Hf-Pd-Cu compound HfPd2Cu in I4/mmm, (100) slab, 9.8 Å thin film by HISS+SOC => near-Fermi-level density of states (DOS, window half-width ≈ 0.2 eV) 0.505 states/eV per atom
WTiC2 (tungsten titanium carbide) in Pmm2, neutral titanium-on-tungsten antisite (TiW), supercell of 32 atoms by optB88-vdW => near-Fermi-level density of states (DOS, window half-width ≈ 0.4 eV) 0.730 states/eV per atom
CoPd5As (cobalt palladium arsenide) in P4/mmm, neutral arsenic vacancy (VAs), supercell of 28 atoms by PBEsol+DMFT => maximum dynamically screened moment of a d shell in the paramagnetic state 1.900 Bohr magnetons, maximum short-time (τ = 0) d-shell moment 2.001 Bohr magnetons
Mg-Ru-Al compound MgRu2Al3, film, in (110) orientation,, slab thickness of about 9 Å, surface indexed in the ordered cell by DFT (r2SCAN) => near-Fermi-level density of states (DOS, window half-width ≈ 0.2 eV) 0.453 states/eV per atom
Ca-Mg-Pd compound CaMg2Pd9 in P4/mmm, neutral calcium-on-palladium antisite (CaPd) (site 2 of 4), pure-element reservoirs, 24-atom supercell by DFT (PBEsol) => formation enthalpy -0.51 eV
Ta9MoNb2C6 (tantalum molybdenum niobium carbide) in Cm, dopants close together by DFT (PBEsol) => near-Fermi-level density of states (DOS, window half-width ≈ 0.4 eV) 0.353 states/eV per atom
Al7P2AsSb4 in R3m by hybrid DFT (HSE06) => computed widest DOS gap near the Fermi level EF 1.083 eV, computed highest occupied to lowest unoccupied eigenvalue gap 1.083 eV
Rb2LiRhBr6 (rubidium lithium rhodium bromide) in P-3m1, (11-20) slab, 14.5 Å thin film by DFT (r2SCAN) => E_surf 0.17 J/m^2
Ta-Mo compound Ta3Mo, film, in (001) orientation,, t_film ≈ 11 Å, surface ∥ parent {332}_cubic by DFT (PBEsol) => lattice parameter along the a axis 4.583 Å, unit-cell edge length b 5.377 Å, average nearest-neighbor distance 2.669 Å, vertical distance between the top and bottom atoms 9.810 Å
Sr2UCu2S5 (strontium uranium copper sulfide) in C2/m, (010) slab, 5.9 Å thin film by hybrid DFT (HSE06) => maximum local spin moment 2.296 Bohr magnetons
Bi5SbTe9 in Cm by r2SCAN+D3(BJ) => mean nearest-neighbour (NN) distance of tellurium for a coordination number of 3 3.108 Å
Fe-Al compound Fe5Al8 in I-43m, zinc atom occupying an iron lattice site (ZnFe) (13-fold site), substituted fraction x = 1/10 by hybrid DFT (HSE06) (remark: doubtful) => substitution energy 0.22 eV
Pd-Ni-Au compound Pd2NiAu in R-3m, (10-10) slab, 4.8 Å thin film by DFT (r2SCAN) => average nearest-neighbor distance 2.521 Å, height difference between the highest and lowest nuclei in the film 4.289 Å, minimum interatomic distance 2.362 Å
Nb2TiC3 (niobium titanium carbide) in C2/m, (010) slab, 14.0 Å thin film by SCAN+rVV10 => computed band gap 0.00 eV
NbYAsO in P4/nmm by r2SCAN+rVV10 => near-Fermi-level density of states (DOS, window half-width ≈ 0.4 eV) 0.410 states/eV per atom
Ga2Al3N5 in I-4m2, Sn substituting for Al (site 1 of 2), 1 in 15 by DFT (r2SCAN) => substitution energy 5.72 eV
Ta-Pd compound Ta5Pd in Cmmm, (010) slab, 6.7 Å thin film by BEEF-vdW (remark: doubtful) => near-Fermi-level density of states (DOS, window half-width ≈ 0.2 eV) 1.336 states/eV per atom
TaSnPtS6 (tantalum tin platinum sulfide) in Cm by rVV10 => volume per atom 21.7 Å³ per atom
Cr-Ir-Zn compound CrIr2Zn in P4/mmm, (110) slab, 9.6 Å thin film by DFT (PBEsol) => E_surf 2.83 J/m^2
CaC2-type barium dioxide, silicon atom occupying an oxygen lattice site (SiO), substituted fraction x = 1/16 by r2SCAN+rVV10 => cell spin magnetic moment 2 Bohr magnetons, maximum local spin moment 0.179 Bohr magnetons
Ag4InBi in F-43m, Mg substituting for In, 1 in 4 by MS0 (remark: doubtful) => substitution energy -0.56 eV
La-Y-Al compound LaY4Al2, film, in (11-20) orientation,, slab thickness of about 8 Å, indexed in the ordered cell, Al atoms nearest the surface replaced with In by HSE12 => computed band gap 0.00 eV
lead titanium oxide (PbTiO3) in C2/m, (010) slab, 5.7 Å thin film by DFT (r2SCAN) => ionization potential 5.47 eV; vs observed: PbTiO3 (P4mm): ionisation energy 6.9 eV (valence band maximum relative to vacuum)
NbVC in Pnma, (010) surface, 8.9 Å film by DFT (r2SCAN) => computed band gap 0.00 eV
Co3Si (cobalt silicide) in I4/mmm, (100) slab, 7.1 Å thin film by DFT (PBEsol) => E_surf 2.83 J/m^2
Co4Fe4Pd3PtNi4 in C2/m by EAM (force field) => polycrystalline shear wave velocity 2.281 km/s, Debye temperature from elastic constants 332.2 K
ordered CdS0.2Te0.8(100) slab in I-4m2, 6.8 Å thin film by HSE12s => computed band gap 1.95 eV
rhombohedral BiFeO3 in R3c, V substituting for Bi, 1 in 8 by DFT (r2SCAN) => lattice parameter along the a axis 5.520 Å, lattice constant c 13.81 Å, average distance from the dopant site to its 6 nearest neighbors 2.111 Å, relative change in mean atomic volume -2.423 %
ordered Hf1.75Ti1.25N4 in Pm by DFT (r2SCAN) => E_f -1.73 eV per atom
Zr3Fe in Cmcm by DFT (PBEsol) => near-Fermi-level density of states (DOS, window half-width ≈ 0.4 eV) 1.235 states/eV per atom
MnRh2Pd6 in C2/m by DFT (LDA) (remark: not the ground state) => computed band gap 0.00 eV
InGa2Sb3 in Cmc21, (110) surface, 8.6 Å film by vdW-DF-cx => E_vac − E_CBM 3.61 eV